DFT results

WC predicts that Fe10SnPb (C2/m) has a magnetization M of 1.95 μ_B/atom.
HSE06+D3(BJ) predicts that Zr2VS2Se4 (P3m1) has a magnetization M of 0.11 μ_B/atom.
vdW-DF-cx gives VPtS2Se2 (Pm) a magnetization M of 0.16 μ_B/atom.
DFT (PBEsol) predicts that W3VS6Se2 (P3m1) has a magnetization M of 0.07 μ_B/atom.